First-principles data

- single ruthenium adatom on Ta(110) whose surface layer is a quarter Cu: r2SCAN+rVV10 (remark: the added element's arrangement is assumed) ΔE for adatom–surface atom exchange -1.099 eV
- amorphous Si3N4 with 4.3 NH2 and 4.3 NH per nm², etch step (*N)3Si(NH2) + HF(g) → (*N)2SiF(NH2) + *NH (HF breaking the Si-N back bond, with a neighbouring group of the surface as the proton's relay), at the Si that starts bonded to N at 1.73, N at 1.73, N at 1.79 and N at 1.79 Å, whose 1.79 Å bond breaks, 1.16 nm² cell: HSE06-D3(BJ)//r2SCAN+rVV10 (remark: not checked against measurements; its edge-sharing tetrahedra may be unusually reactive; one patch of a glass that a learned potential made; one site of one small amorphous model; the surface is metastable, as it has a lower form) energy of reaction (infinitely separated reactants to product) -1.98 eV
- reactant complex of the gas-phase ligand exchange MoH2Cp2 + AlCl3 → MoHCp2Cl + AlHCl2, spin-zero state: r2SCAN-D4//ωB97X-D3(BJ) (remark: not checked against measurements) H − H(separated reactants) at 298 K -134.8 kJ/mol
- Zr_W with adjacent adsorbed H in monolayer 2H-WS₂ without substrate: rev-vdW-DF2 (remark: the same atoms are lower as another defect; a lower bound, as the guest's own compounds aren't counted; not checked against measurements) formation energy in the neutral charge state (W-rich limit, μ_Zr from hcp Zr, μ_H from H₂ gas) -0.07 eV, formation energy in the neutral charge state (S-rich limit, μ_Zr from hcp Zr, μ_H from H₂ gas) -2.56 eV
- amorphous WO3 with 4.1 OH per nm² (a model of tungsten's native oxide), reaction O-H* + MoO2Cl2 → O-MoO2Cl* + HCl at a full inhibitor layer of (dimethylamino)trimethylsilane (bound by SiMe3(NMe2) + H* → SiC3H9* + C2H7N; 2.7 per nm²), less one molecule per cell,, 1.46 nm² cell: ωB97M-V//r2SCAN+rVV10 (remark: not checked against measurements; one patch of a glass that a learned potential made) transition-state energy referenced to the reactants at infinite separation 0.82 eV, ΔE‡ (from the adsorbed state) 1.64 eV, ΔE‡ shift of the TS level by the inhibitor (inhibited − uninhibited, best site on each) 1.03 eV, reaction energy from the separated reactants to the adsorbed products 0.40 eV, net reaction energy with reactants and products at infinite separation 0.69 eV
- layered hexagonal Al₀.₇₅Sc₀.₂₅N alloyed with B (8.33% of the cation sublattice), flat layers imposed, epitaxially strained to the (0001) plane of the wurtzite phase at -3% biaxial strain, single Al₃₂Sc₁₂B₄N₄₈ SQS: GGA-PBEsol (remark: not checked against measurements) energy difference from the wurtzite film, E − E_film(wurtzite) 314.6 meV per formula unit
- gaseous Sb(NMe2)3⁺, doublet, cation of: tris(dimethylamido)antimony: ωB97X-D3(BJ) shortest Sb–N bond length (central atom to ligand) 1.959 Å, longest centre–ligand distance r_max(Sb–N) 2.248 Å, smallest N–Sb–N bond angle 89 °, max. bond angle N-Sb-N 101 °
- amorphous-phase InGaZnO₄, Ga atom (bonded to 4 O; 3.73 Å from the defect) at an O vacancy holding one H (charge -1; as H on metal; the missing O was bonded to 2 Ga and 1 Zn; nearest metals Ga at 1.9 Å, Zn at 2.5 Å, Ga at 2.9 Å, Ga at 3.1 Å and In at 3.6 Å): r²SCAN (remark: not checked against measurements; a learned potential made the glass; metals trap two of the electrons, and in HSE06 such forms are almost never as stable as charge +1; includes a lasting rearrangement of the glass; without the cell's charged background, about 0.2 eV higher per unit of positive charge; with the core hole its sign may differ) initial-state Ga 1s core-level binding energy shift relative to the Ga average in the defect-free film 0.25 eV, Ga 1s BE shift (initial state only, same atom, defective minus pristine) -0.08 eV
- CH₃C(CH₃)NCHC* → CH₃C(CH₂)NCHC* + H* on the Si-terminated NiSi₂(111) surface: harmonic transition-state theory on RPBE//rev-vdW-DF2 log10 kf(200 °C) in s⁻¹ 5.9, log10 kf(300 °C) in s⁻¹ 6.9, log10 kf(400 °C) in s⁻¹ 7.7, log10 of the reverse rate constant in s⁻¹ at 300 °C, per site at unit coverages 8.8
- clean TiN(100), reaction Ru(EtCp)2 → C14H17Ru* + H* (by C-H scission, on the surface's metal atoms; Ru(EtCp)2 = bis(ethylcyclopentadienyl)ruthenium), surface cell area 1.16 nm²: r2SCAN+rVV10 (remark: this method missed its lab check on barriers; crowded by its periodic images) transition-state energy referenced to the reactants at infinite separation 0.33 eV
- ZrC (Fm3̄m, no. 225), (211) slab, 15.4 Å slab, relaxed in the 1×1 cell, a cut that shares one atomic plane's atoms between the two sides, with C outermost on one side and Zr on the other, on the side cut with Zr outermost, for the outermost Zr atom: r²SCAN (remark: may depend on the slab's thickness; a molecule has left the face, so the crystal has begun to decompose; r2SCAN probably overstates the clean faces' magnetism) z − z_bulk (z along the outward surface normal) -0.17 Å, in-plane shift Δr∥ from the bulk lattice site 0.07 Å, partial charge from Bader analysis 1.37 e, minimum Zr-C distance 2.205 Å, on-site magnetic moment m 0.24 μ_B
- amorphous mixed oxide of indium, gallium and zinc in the atomic proportions 10:1:1, Zn atom (bonded to 4 O at 1.92 to 2.06 Å), non-defective cell, melt-quench realization 2: HSE06 on r2SCAN geometries (remark: such values missed their lab check; a learned potential made the glass) ⁶⁷Zn quadrupolar coupling constant C_Q 21.0 MHz
- O vacancy with 2 neighboring O replaced by 2 N, near the a-Al₂O₃/a-InGaZnO₄ interface, 5.1 Å from interface 1 on the amorphous Al₂O₃ side: HISS (remark: one site in one model; a nearby site is lower; a lower state of another sort isn't counted; a lower structure may be missing; includes a wider rearrangement of the stack; not checked against measurements) ΔE_pass vs. gas-phase N₂ and O₂ molecules, negative if exothermic, EF at the mid-gap of a-InGaZnO₄ 8.13 eV
- ZnTe (F4̄3m, no. 216), (110) APB, after lateral sliding from ideal registry, at −3% strain along the plane normal, accounting for work done against the constant load: r²SCAN excess volume per unit fault area, ΔV/A 0.11 Å
- gas-phase ligand exchange Si(CH3)3(N(CH3)2) + Al(CH3)3 → Si(CH3)4 + Al(N(CH3)2)(CH3)2: ωB97M-V//ωB97X-D3(BJ) ratio of the Eckart tunneling-corrected to the uncorrected rate constant for the highest TS at 100 °C 1, ratio of the Eckart tunneling-corrected to the uncorrected rate constant for the highest TS at 200 °C 1, ratio of the Eckart tunneling-corrected to the uncorrected rate constant for the highest TS at 300 °C 1, ratio of the Eckart tunneling-corrected to the uncorrected rate constant for the highest TS at 400 °C 1
- single Cu adatom on a pseudomorphic two-layer Ni film on Cu(100): GGA-PBEsol (remark: the added element's arrangement is assumed) d_min(adatom–Ni) at the saddle point of the lowest-energy hopping path 2.26 Å, perpendicular height at the transition state for the most favourable hop, referenced to the clean surface's highest atom 1.78 Å, Bader charge at the transition state of the lowest-barrier hop 0.06 e, absolute Hirshfeld spin moment of the adatom at the saddle point of the easiest hop 0.02 μ_B